When orthorhombic TmMg3Au2 (Pmc2_1, No. 26) is calculated with r2SCAN, from the optical spectrum, the free-carrier plasma frequency ω_p is 4.36 eV.

We ran r²SCAN on the (10-14) surface of CaTaN2 (R-3m) and found that its E_surf is 0.98 J/m².

When orthorhombic Mn2GeS4 (Pnma, No. 62) is calculated with r²SCAN, the volumetric mass density is 3.64 g/cm3, the energy relative to competing phases is -2 meV/atom and the E_coh is 3.98 eV/atom. In the lab, it shows a density of 3.59 g/cm³ (olivine, X-ray density).

We ran G0W0@r2SCAN on orthorhombic AgPS (Pnma, No. 62) (start: r²SCAN) and found that its lowest direct QP gap from one-shot GW starting from r2SCAN is 1.15 eV and its energy difference between the lowest direct and fundamental quasiparticle gaps (G₀W₀, r²SCAN starting point) is 0.19 eV.